| Compound | Space group | Functional | Result |
|---|---|---|---|
| TiCoGa | P-62m | r²SCAN | nearest neighbours (Co–Ga) 2.43 Å; nearest neighbours (Ti–Co) 2.59 Å |
| Sr₄YZn₅ | P4/mmm, #123 | r²SCAN | nearest neighbours (Zn–Zn) 3.02 Å; nearest neighbours (Y–Zn) 3.08 Å; nearest neighbours (Sr–Zn) 3.32 Å |